First-principles data

Calculations on a full inhibitor layer of aniline (bound by aniline → C6H6N* + H*) on bare NiSi(010), in the setting Pnma, whose b is the shortest axis (1.13 nm² cell, 2.7 molecules per nm²) with r2SCAN+rVV10 (remark: the slab has a lower form) yield a mean interatomic distance of the N-Ni bonds to the surface of 2.07 Å, a mean interatomic distance of the C-Si bonds to the surface of 1.92 Å, an average Bader charge on each molecule's largest adsorbed fragment of -0.70 e and a Δμ per cell vs. the uninhibited surface (positive for positive end outward) of 1.11 e Å.